{"formula": "Hf4C3", "sg": "R-3m", "xc": "r²SCAN+rVV10", "V/N [Å³ per atom]": 14.1}